CaO2 (C2/c); r2SCAN+rVV10; shear modulus 56 GPa; Young's modulus 144 GPa
La3AsP2 (P-3m1); r2SCAN+rVV10; shear modulus 47 GPa; Young's modulus 117 GPa
cubic Pd2P (Pa-3); DFT (r2SCAN); shear modulus 5 GPa; Young's modulus 16 GPa
monoclinic Hf4Nb2Pt6In4SnSb (C2); DFT (r2SCAN); shear modulus 58 GPa; Young's modulus 153 GPa
orthorhombic strontium monogermanide (Pnma); DFT (r2SCAN); shear modulus 33 GPa; Young's modulus 78 GPa
Be7Al2C2N4 (R-3c); DFT (r2SCAN); shear modulus 158 GPa; Young's modulus 377 GPa
TiNb2O3 (P4/mmm); DFT (r2SCAN); shear modulus 149 GPa; Young's modulus 372 GPa
triclinic ordered Sb2Se2.625S0.375 (P-1); r2SCAN+rVV10; shear modulus 14 GPa; Young's modulus 35 GPa
monoclinic ordered Ta0.5Nb2.5Se4 (Pm); DFT (r2SCAN); shear modulus 46 GPa; Young's modulus 115 GPa
tetragonal NiZn5As4 (P-42m); DFT (r2SCAN); shear modulus 28 GPa; Young's modulus 75 GPa
rhombohedral Ca4Ag4BAs3S12 (R3); DFT (r2SCAN); shear modulus 10 GPa; Young's modulus 27 GPa
Sc6Mg6ReAu11Sn12 (Pm); DFT-PBEsol; shear modulus 34 GPa; Young's modulus 90 GPa
tetragonal Ti2CO (I41/amd); DFT (r2SCAN); shear modulus 169 GPa; Young's modulus 409 GPa
orthorhombic CsPt5SnTe2 (Cmmm); DFT (r2SCAN); shear modulus 20 GPa; Young's modulus 52 GPa
Fe14CoAl (Cmmm); DFT (r2SCAN); shear modulus 79 GPa; Young's modulus 206 GPa
trigonal Cs2KSc9Hf6N18 (P-31m); DFT (r2SCAN); shear modulus 103 GPa; Young's modulus 256 GPa
monoclinic Hg2In4Sn2SeS11 (C2/m); r2SCAN+rVV10; shear modulus 20 GPa; Young's modulus 54 GPa
cubic CsBeVO4 (F-43m); DFT (r2SCAN); shear modulus 47 GPa; Young's modulus 122 GPa
double half-Heusler Ti2FeNiSb2; DFT (r2SCAN); shear modulus 80 GPa; Young's modulus 204 GPa
orthorhombic Na2HgGeO4 (Pmn21); DFT (r2SCAN); shear modulus 20 GPa; Young's modulus 55 GPa
rhombohedral Gd15CuO24 (R-3); DFT (r2SCAN); shear modulus 55 GPa; Young's modulus 147 GPa
hexagonal indium(II) sulfide (P63/mmc); r2SCAN+rVV10; shear modulus 17 GPa; Young's modulus 44 GPa
triclinic CsZn4SbTe3O16 (P-1); DFT-PBEsol; shear modulus 35 GPa; Young's modulus 93 GPa
hexagonal Ba3Sc2Te2O12 (P-6m2); DFT (r2SCAN); shear modulus 24 GPa; Young's modulus 66 GPa
tetragonal magnesium aluminium oxide (I41/amd); DFT (r2SCAN); shear modulus 120 GPa; Young's modulus 301 GPa [measured: MgAl2O4 (spinel, Fd-3m): shear modulus = 110 GPa (298 K), Young's modulus = 275 GPa]
rhombohedral LiLuO2 (R-3m); DFT (r2SCAN); shear modulus 49 GPa; Young's modulus 126 GPa
tetragonal Mg3Co4ZnGe3Sb (P4/nmm); DFT (r2SCAN); shear modulus 52 GPa; Young's modulus 131 GPa
Hf14Os20Ga11 (I4/m); DFT (r2SCAN); shear modulus 129 GPa; Young's modulus 325 GPa
monoclinic Cu2Mn3O8 (C2/m); r2SCAN+U; shear modulus 75 GPa; Young's modulus 195 GPa
orthorhombic NaZn3AlSe5 (P212121); r2SCAN+rVV10; shear modulus 27 GPa; Young's modulus 68 GPa
tetragonal GaRhTeO6 (P42nm); DFT (r2SCAN); shear modulus 102 GPa; Young's modulus 267 GPa
Lu4O2NH5 (P-42m); DFT (r2SCAN); shear modulus 73 GPa; Young's modulus 183 GPa